Simulation summary

the gas-phase dissociative ionization e⁻ + AlEtCl2 → AlEtCl⁺ + Cl + 2 e⁻ was studied in ωB97M-V//ωB97X-D3(BJ) (remark: not checked against measurements), where its thermochemical threshold E$_{th}$(0 K) equals 11.90 eV. the gas-phase dissociative ionization e⁻ + Mo(MeCp)(CO) → Mo(MeCp) + CO⁺ + 2 e⁻ was studied in ωB97M-V//ωB97X-D3(BJ) (remark: not checked against measurements; a ground state's spin is unsure), where its thermochemical threshold E$_{th}$(0 K) equals 16.35 eV. the gas-phase dissociative ionization e⁻ + CuCp(CNMe) → CuCp⁺ + CNMe + 2 e⁻ (CNMe: methyl isocyanide) was studied in PBE0-D3(BJ)//ωB97X-D3(BJ) (remark: not checked against measurements), where its thermochemical threshold E$_{th}$(0 K) equals 9.70 eV. the gas-phase dissociative electron attachment e⁻ + SiCl2(NMe2) → SiCl2⁻ + NMe2 was studied in B2GP-PLYP-D3(BJ)//ωB97X-D3(BJ) (remark: not checked against measurements), where its thermochemical threshold E$_{th}$(0 K) equals 1.17 eV. Within B2GP-PLYP-D3(BJ)//ωB97X-D3(BJ), the gas-phase dissociative ionization e⁻ + Si(NH2)(NMe2) → Si(NH2) + NMe2⁺ + 2 e⁻ (remark: not checked against measurements; a ground state's spin is unsure; the ion is taken intact, though it has a lower isomer) is found to have a thermochemical threshold E$_{th}$(0 K) of 12.55 eV. the gas-phase dissociative ionization e⁻ + Pt(cod) → Pt + cod⁺ + 2 e⁻ (cod: 1,5-cyclooctadiene) was studied in r2SCAN-D4//ωB97X-D3(BJ) (remark: not checked against measurements; a ground state's spin is unsure), where its thermochemical threshold E$_{th}$(0 K) equals 11.05 eV. Within ωB97M-V//ωB97X-D3(BJ), the gas-phase dissociative ionization e⁻ + SbH2(iPr) → SbH(iPr) + H⁺ + 2 e⁻ (remark: not checked against measurements) is found to have a thermochemical threshold E$_{th}$(0 K) of 16.24 eV. the gas-phase dissociative ionization e⁻ + cyclohexanone → C6H9O (SMILES O=C1[CH]CCCC1) + H⁺ + 2 e⁻ was studied in ωB97M-V//ωB97X-D3(BJ), where its thermochemical threshold E$_{th}$(0 K) equals 17.28 eV. the gas-phase dissociative ionization e⁻ + SiMe2(OSiMe3)2 → SiMe2(OSiMe3) + OSiMe3⁺ (rearranged) + 2 e⁻ (parent molecule: octamethyltrisiloxane) was studied in PBE0-D3(BJ)//ωB97X-D3(BJ) (remark: not checked against measurements), where its thermochemical threshold E$_{th}$(0 K) equals 11.84 eV. Within B2GP-PLYP-D3(BJ)//ωB97X-D3(BJ), the gas-phase dissociative electron attachment e⁻ + GeH3(NEtMe) → GeH2(NEtMe) + H⁻ (remark: not checked against measurements) is found to have a thermochemical threshold E$_{th}$(0 K) of 2.77 eV. Within B2GP-PLYP-D3(BJ)//ωB97X-D3(BJ), the gas-phase dissociative ionization e⁻ + Cu(allyl)2 → Cu(allyl)⁺ + allyl + 2 e⁻ (remark: not checked against measurements) is found to have a thermochemical threshold E$_{th}$(0 K) of 8.81 eV. Within CCSD(T)//ωB97X-D3(BJ), the gas-phase dissociative electron attachment e⁻ + SiHCl3 → SiHCl2⁻ + Cl (remark: not checked against measurements) is found to have a thermochemical threshold E$_{th}$(0 K) of 2.39 eV. the gas-phase ion-pair formation e⁻ + MgCpH → MgH⁺ + Cp⁻ + e⁻ was studied in r2SCAN-D4//ωB97X-D3(BJ) (remark: not checked against measurements), where its thermochemical threshold E$_{th}$(0 K) equals 8.91 eV. the gas-phase dissociative ionization e⁻ + ScCl3(SMe2) → ScCl2(SMe2)⁺ + Cl + 2 e⁻ was studied in r2SCAN-D4//ωB97X-D3(BJ) (remark: not checked against measurements), where its thermochemical threshold E$_{th}$(0 K) equals 11.30 eV. Within B2GP-PLYP-D3(BJ)//ωB97X-D3(BJ), the gas-phase dissociative ionization e⁻ + SiEt2Cl2 → SiEt2Cl + Cl⁺ + 2 e⁻ (remark: not checked against measurements) is found to have a thermochemical threshold E$_{th}$(0 K) of 17.78 eV. Within PBE0-D3(BJ)//ωB97X-D3(BJ), the gas-phase dissociative ionization e⁻ + Ru(Me-amd)2(CO)2 → Ru(Me-amd)(CO)2 + Me-amd⁺ (rearranged) + 2 e⁻ (Me-amd: N,N'-dimethylacetamidinato) (remark: not checked against measurements) is found to have a thermochemical threshold E$_{th}$(0 K) of 11.16 eV. Within PBE0-D3(BJ)//ωB97X-D3(BJ), the gas-phase dissociative ionization e⁻ + YMeCl2 → YMeCl⁺ + Cl + 2 e⁻ (remark: not checked against measurements) is found to have a thermochemical threshold E$_{th}$(0 K) of 11.40 eV. the gas-phase dissociative electron attachment e⁻ + BH2Ph → BH2 + Ph⁻ was studied in CCSD(T)//ωB97X-D3(BJ) (remark: not checked against measurements), where its thermochemical threshold E$_{th}$(0 K) equals 4.01 eV. the CF$_3$N + O⁻ channel of DEA to gaseous CF$_3$NO (parent molecule: trifluoronitrosomethane) was studied in ωB97M-V//ωB97X-D3(BJ) (remark: not checked against measurements), where its thermochemical threshold E$_{th}$(0 K) equals 3.58 eV. Within PBE0-D3(BJ)//ωB97X-D3(BJ), the gas-phase dissociative ionization e⁻ + GaF3(C2H4) → GaF2(C2H4) + F⁺ + 2 e⁻ (remark: not checked against measurements) is found to have a thermochemical threshold E$_{th}$(0 K) of 22.41 eV. the gas-phase dissociative ionization e⁻ + Ru(chd)(CO) → Ru(CO)⁺ + chd + 2 e⁻ (chd: 1,3-cyclohexadiene) was studied in ωB97M-V//ωB97X-D3(BJ) (remark: not checked against measurements; far from the other functionals), where its thermochemical threshold E$_{th}$(0 K) equals 9.87 eV. Within ωB97M-V//ωB97X-D3(BJ), the gas-phase dissociative ionization e⁻ + GeCl2(OH2) → GeCl(OH2) + Cl⁺ + 2 e⁻ (remark: not checked against measurements) is found to have a thermochemical threshold E$_{th}$(0 K) of 17.19 eV. Within r2SCAN-D4//ωB97X-D3(BJ), the gas-phase dissociative electron attachment e⁻ + HfCl3(dmp) → HfCl3 + dmp⁻ (dmp: 3-dimethylaminopropyl) (remark: not checked against measurements) is found to have a thermochemical threshold E$_{th}$(0 K) of 4.00 eV. the gas-phase dissociative electron attachment e⁻ + NiF(dmap) → NiF⁻ + dmap (dmap: 1-dimethylamino-2-propoxo) was studied in B2GP-PLYP-D3(BJ)//ωB97X-D3(BJ) (remark: not checked against measurements; a ground state's spin is unsure), where its thermochemical threshold E$_{th}$(0 K) equals 3.43 eV. electron-impact cracking of NiO(OH) gas to NiO⁺ + OH + 2e⁻ was studied in CCSD(T)//ωB97X-D3(BJ) (remark: not checked against measurements), where its thermochemical threshold E$_{th}$(0 K) equals 12.49 eV. the gas-phase ion-pair dissociation e⁻ + GeHF → GeF⁺ + H⁻ + e⁻ was studied in PBE0-D3(BJ)//ωB97X-D3(BJ) (remark: not checked against measurements), where its thermochemical threshold E$_{th}$(0 K) equals 9.69 eV. Within r2SCAN-D4//ωB97X-D3(BJ), the gas-phase dissociative ionization e⁻ + W(tBu)F5 → WF5⁺ + tBu + 2 e⁻ (remark: not checked against measurements) is found to have a thermochemical threshold E$_{th}$(0 K) of 10.54 eV. Within r2SCAN-D4//ωB97X-D3(BJ), the gas-phase dissociative electron attachment e⁻ + HfF(NMe2) → Hf(NMe2) + F⁻ (remark: not checked against measurements) is found to have a thermochemical threshold E$_{th}$(0 K) of 3.44 eV. Within B2GP-PLYP-D3(BJ)//ωB97X-D3(BJ), the gas-phase dissociative ionization e⁻ + 4-ClC6H4NH2 → C6H5ClN⁺ (SMILES [NH]c1ccc(Cl)cc1) + H + 2 e⁻ (parent molecule: 4-chloroaniline) (remark: this method's mean absolute error is over its lab check's limit) is found to have a thermochemical threshold E$_{th}$(0 K) of 11.64 eV. Within B2GP-PLYP-D3(BJ)//ωB97X-D3(BJ), the gas-phase dissociative electron attachment e⁻ + SiCl2(AsH3) → SiCl(AsH3)⁻ (rearranged) + Cl (remark: not checked against measurements) is found to have a thermochemical threshold E$_{th}$(0 K) of 1.04 eV. the gas-phase dissociative ionization e⁻ + ZrEtCl3 → ZrEtCl2 + Cl⁺ + 2 e⁻ was studied in CCSD(T)//ωB97X-D3(BJ) (remark: not checked against measurements), where its thermochemical threshold E$_{th}$(0 K) equals 18.00 eV. Within r2SCAN-D4//ωB97X-D3(BJ), the formation of the HfF(OH)$_2$⁺/OH⁻ ion pair in electron collisions with free HfF(OH)$_3$ molecules (remark: not checked against measurements) is found to have a thermochemical threshold E$_{th}$(0 K) of 10.88 eV.